DFT results

In₃S₄ (Fd-3m, No. 227) by r²SCAN => r2SCAN resistivity of a square wire of width 8 nm at room temperature, including any spin-orbit correction 165.5 micro-ohm cm, τ_Drude(300 K) 2.68 fs, Ziman resistivity ρ_e-ph at T = 77 K (r²SCAN plus SOC correction, if any) 27.90 micro-ohm cm, intraband plasma energy at the r2SCAN level 3.55 eV, phonon-limited TCR at room temperature (r2SCAN, including any SOC correction) 0.352 % per K, maximum-to-minimum directional resistivity ratio from r2SCAN with any spin-orbit coupling correction 1.00
Zr₈N₅ (P-4m2, No. 115) by r²SCAN => r2SCAN resistivity of a square wire of width 8 nm at room temperature, including any spin-orbit correction 50.7 micro-ohm cm, r2SCAN Drude scattering time τ of electrons at room temperature, including any SOC correction 8.8 fs, Ziman resistivity ρ_e-ph at T = 77 K (r²SCAN plus SOC correction, if any) 5.98 micro-ohm cm, Drude plasma frequency from r2SCAN, SOC-corrected where applicable 3.16 eV, phonon-limited (1/ρ)(dρ/dT) at room temperature 0.421 % per K, maximum-to-minimum directional resistivity ratio from r2SCAN with any spin-orbit coupling correction 1.91
EuGe2-type CaSi₂ by r²SCAN => r2SCAN resistivity of a square wire of width 8 nm at room temperature, including any spin-orbit correction 55.6 micro-ohm cm, τ_Drude(300 K) 23.6 fs, Ziman resistivity ρ_e-ph at T = 77 K (r²SCAN plus SOC correction, if any) 2.77 micro-ohm cm, intraband plasma energy at the r2SCAN level 2.98 eV, phonon-limited TCR at room temperature (r2SCAN, including any SOC correction) 0.398 % per K, maximum-to-minimum directional resistivity ratio from r2SCAN with any spin-orbit coupling correction 1.62
AlNb₄C₂ (Cmcm, No. 63) by r²SCAN => r2SCAN resistivity of a square wire of width 8 nm at room temperature, including any spin-orbit correction 36.6 micro-ohm cm, r2SCAN Drude scattering time τ of electrons at room temperature, including any SOC correction 10.8 fs, Ziman resistivity ρ_e-ph at T = 77 K (r²SCAN plus SOC correction, if any) 4.36 micro-ohm cm, Drude plasma frequency from r2SCAN, SOC-corrected where applicable 3.38 eV, phonon-limited (1/ρ)(dρ/dT) at room temperature 0.412 % per K, maximum-to-minimum directional resistivity ratio from r2SCAN with any spin-orbit coupling correction 2.75